A neutral O vacancy (5-fold site) in NiMg6O8 (#225) (periodic cell with 60 atoms) was studied in DD-r²SCANH (remark: doubtful), where its calculated largest spacing between adjacent energy levels near the Fermi level equals 2.580 eV. Within PBEsol+SOC, a substitutional Pd impurity at the Ca site in rock-salt calcium oxide (#225) (substituted fraction x = 1/16) is found to have a total spin moment ms of the cell of 1.989 μ_B, a largest on-site spin moment of 1.157 μ_B and a largest orbital moment magnitude on any atom of 0.202 μ_B. MoWTaN3 (#143) was studied in PBEsol, where its near-Fermi-level density of states (DOS, window half-width ≈ 0.4 eV) equals 0.575 states/eV per atom. A neutral Ti vacancy (site 3 of 7) in Ti7WSi5Ge3 (#6) (periodic cell with 32 atoms) was studied in HSE06, where its near-Fermi-level density of states (DOS, window half-width ≈ 0.4 eV) equals 0.410 states/eV per atom.